We ran RPBE on a regular Hf-O bond near the interface of an amorphous HfO2 film on monolayer MoS2 (2.1 Å into the amorphous HfO2 from interface 1, total charge 0, reaction: Hf-O + HF → Hf-F + H-O) (remark: one path at one site in one model; the start was held apart, and is no minimum; a doubtful saddle; no saddle lies above both ends; not checked against measurements) and found that its barrier for the forward reaction is 0.00 eV.

When the reaction HI* → H* + I* on Ru(0001) precovered with 1.9 (MeCp) per nm² (in-plane cell area 1.59 nm²) is calculated with rev-vdW-DF2 (remark: this method missed its lab check on clean surfaces' barriers), the activation barrier relative to the adsorbed reactant is 0.20 eV and the ETS − E(separately adsorbed products) is 2.62 eV.

We ran ωB97M-V/C-PCM//B3LYP-D4 on the aqueous cleavage of the Ge-O bond of Ge(GeH3)2(OH)-OGeH3 (a cluster model of germanium's native oxide) by H2O2 (keeping its O-O bond) (associative pathway, 3 additional explicit waters, etchant concentration 1 mol/L) (remark: this method missed its lab check; the change with temperature is unreliable) and found that its log10 of the pseudo-first-order Eyring rate constant per bond in s⁻¹ at 80 °C and 1 mol/L etchant is -3.2.

We ran HSE06-D3(BJ)//r2SCAN+rVV10 on the etch step (*Si)GeBr3 + Br2(g) → *SiBr + GeBr4(g) (Br2 breaking the last Ge-Si back bond) on (111)-oriented silicon in which every top surface atom carries one H atom (simulation cell of 1.15 nm²) (remark: its k-points omit Γ, so the gap may be too wide) and found that its calculated pre-reaction bandgap of the thin slab with surface states is 1.85 eV, its slab HOMO energy vs. vacuum before the reaction step is -5.91 eV, its pre-reaction lowest unoccupied energy level of the slab with respect to vacuum is -4.06 eV, its calculated gap between the highest occupied and lowest unoccupied levels of the thin slab, surface states included, after the step and loss of any gaseous product is 1.85 eV, its highest occupied eigenvalue of the reacted slab, referenced to the vacuum level, with no gas-phase products present is -5.50 eV and its E_LUMO of the reacted slab (E_vac = 0, any gas product removed) is -3.65 eV.

We ran HSE06 on r2SCAN geometries on an O atom (bonded to 3 Ga; 3.70 Å from the defect) at an O vacancy holding two H (charge 0; as two H on metals; the missing O was bonded to 2 Ga and 1 Zn; nearest metals Ga at 1.7 Å, Ga at 1.9 Å, Zn at 2.0 Å, Ga at 3.0 Å and Ga at 3.2 Å) in amorphous Ga-Zn mixed oxide with a molar Ga-to-Zn ratio of 5:1 (remark: such values missed their lab check; a learned potential made the glass) and found that its oxygen-17 quadrupolar coupling C_Q is 5.94 MHz.

We ran hybrid DFT (HSE06) on a substitutional F impurity at the O site neighboring a substitutional Zr impurity at the Si site in low quartz (silicon(IV) oxide) (charge 0, spin 1/2, about C1 symmetry, nucleus: O with 2 Si at 1.62 Å, 3.36 Å from the atom with the most spin) (remark: this charge is never the stable one) and found that its isotropic hyperfine interaction with the oxygen-17 nucleus is -104 MHz, its electron–nuclear dipolar coupling constant T for ¹⁷O (A∥ = A_iso + 2T) is -4.71 MHz, its ¹⁷O quadrupolar coupling constant CQ is -5.64 MHz, its electric field gradient asymmetry parameter is 0.15, its atomic spin population (Voronoi partitioning) is 0.070 electrons and its atomic s spin population ρs (PAW sphere) is 0.011 electrons.

When Zr on Y's site in cubic Y2O3 [Ia-3] (on the Y site with 6 O neighbours at a mean 2.28 Å, net spin 1 μB at charge 0 and 0 μB at charge -1, in a metastable form at charge -1) is calculated with DD-r2SCAN (remark: a lower electronic state was found; the host also self-traps holes; such values missed their lab check), the Eem for hole capture at q = -1 (vertical, if radiative) is 5.15 eV.

We ran r2SCAN+rVV10 on a top Hf atom (originally bonded to 4 O and 3 Cl) carrying 3 CF3COO (the surface has 3 Cl fewer) on chlorinated monoclinic HfO2(-111), with 9.2 Cl per nm² (1.31 nm² cell) (remark: includes the strain of a crowded layer) and found that its Bader charge on Hf is 2.69 e, its total Bader charge on the ligands is -2.27 e, its displacement of the Hf atom away from the surface is 2.53 Å, its shortest bond distance from the Hf atom to the surface is 2.10 Å and its Nb(Hf–surface), remaining is 3.

When the reaction CH3CH2CH2* → CH3CHCH2* + H* on Al-terminated NiAl(100) is calculated with rev-vdW-DF2 (remark: the barrier may be too low, as DFT didn't follow the whole path), the breaking C-H bond distance at the TS is 2.02 Å, the transition-state imaginary-mode wavenumber with immobile slab atoms, sign dropped is 256 cm-1, the net QTAIM charge on the adsorbate in the transition state is -0.88 e and the change in forward activation energy on including zero-point energy is -0.16 eV.

We ran DD-PBE0 on HSE06 geometries on a substitutional Be impurity at the Ga site in beta-gallium sesquioxide (charge +1, spin 1, on the Ga site with 4 O at a mean 1.84 Å, about C1 symmetry, nucleus: Ga with 6 O at 1.92 to 2.15 Å, 2.15 Å from the atom with the most spin, mean of 2 alike) (remark: a lower, rearranged state exists) and found that its CQ(⁶⁹Ga) is 27.3 MHz and its atomic spin population (Voronoi partitioning) is -0.006 electrons.

When the third intermediate in the aqueous cleavage of the Si-O bond of Si(OSiH3)(OH)F-OSiH3 (a cluster model of SiO2) by water (helped by H3PO4) (3 further explicit waters, etchant at 1 mol/L, associative path; at this point: adduct) is calculated with ωB97M-V/SMD//B3LYP-D4, the Wiberg index of the scissile Si–O bond to the leaving group is 0.34.

We ran r2SCAN+rVV10 on a C atom (bonded to 3 H and Hf) of intact adsorbed Hf(MeCp)2Me(OMe) on hydroxylated m-ZrO2(-111) at a bridging OH coverage of 4.5 nm⁻² (surface concentration Γ = 0.75 nm⁻²) and found that its shortest C–H bond is 1.09 Å, its d_max(C–H) is 1.10 Å, its C–Hf bond length is 2.30 Å and its height z (z = 0 at the top heavy atom of the adsorbate-free surface) is 1.5 Å.